* S_Si in RhSi(011) (MnP type, Si termination, depth 4.2 Å), cell edges b₀ < a₀ < c₀: rev-vdW-DF2 (remark: run without spin, though it may be magnetic) height h of S above the top atoms of the bare surface -4.21 angstrom, distance of S from the ideal lattice position 0.14 angstrom, closest sulfur–rhodium contact distance 2.40 angstrom, closest sulfur–silicon contact distance 2.77 angstrom, net Bader charge of S -0.40 e, largest atomic displacement in the host lattice 0.19 angstrom
* S in place of one Ru atom 4.6 Å below the Ru(10-10) surface: rev-vdW-DF2 height h of S above the top atoms of the bare surface -4.59 angstrom, distance of S from the ideal lattice position 0.45 angstrom, closest sulfur–ruthenium contact distance 2.33 angstrom, net Bader charge of S -0.43 e, largest atomic displacement in the host lattice 0.06 angstrom
* S-doped stepped Mo(321) (one dopant atom on the Mo site 4.0 Å below the surface): rev-vdW-DF2 height h of S above the top atoms of the bare surface -4.00 angstrom, distance of S from the ideal lattice position 0.25 angstrom, closest sulfur–molybdenum contact distance 2.51 angstrom, net Bader charge of S -0.93 e, largest atomic displacement in the host lattice 0.13 angstrom
* subsurface S interstitial at the Al-terminated RuAl(100) surface, S in its lowest-energy position at 2.15–4.3 Å depth, 1.4 atoms nm⁻²: rev-vdW-DF2 height h of S above the top atoms of the bare surface -4.16 angstrom, closest sulfur–aluminum contact distance 2.10 angstrom, closest sulfur–ruthenium contact distance 2.23 angstrom, net Bader charge of S -1.20 e
* S substituting for one W atom in the first layer of the W(100) surface, S moves off-site on relaxation: rev-vdW-DF2 (remark: metastable, as the impurity lies over 1 eV lower away from the site) height h of S above the top atoms of the bare surface 0.48 angstrom, distance of S from the ideal lattice position 1.47 angstrom, closest sulfur–tungsten contact distance 2.39 angstrom, net Bader charge of S -0.81 e, largest atomic displacement in the host lattice 0.40 angstrom
* S in place of one Rh atom in the top plane of the Rh(110) surface: rev-vdW-DF2 height h of S above the top atoms of the bare surface -0.18 angstrom, distance of S from the ideal lattice position 0.41 angstrom, closest sulfur–rhodium contact distance 2.36 angstrom, net Bader charge of S -0.32 e, largest atomic displacement in the host lattice 0.07 angstrom
* the transition state for diffusion of S into the Ni/Si-terminated NiSi(111) surface, axes b < a < c, 1.3 S atoms/nm², between its most stable site on the surface and that up to 2.15 Å deep: rev-vdW-DF2 (remark: the saddle leads to a state with a displaced host atom) height h of S above the top atoms of the bare surface -2.29 angstrom, closest sulfur–silicon contact distance 2.10 angstrom, closest sulfur–nickel contact distance 2.10 angstrom, net Bader charge of S -1.00 e
* subsurface S_i in MoSi2(112) (tetragonal, Si termination), 1.2 sulfur atoms per nm², in the most stable of the sites lying up to 2.15 Å under the surface: rev-vdW-DF2 (remark: metastable, as a structure with a displaced host atom lies over 1 eV lower) height h of S above the top atoms of the bare surface -1.86 angstrom, closest sulfur–silicon contact distance 2.18 angstrom, closest sulfur–molybdenum contact distance 2.24 angstrom, net Bader charge of S -1.39 e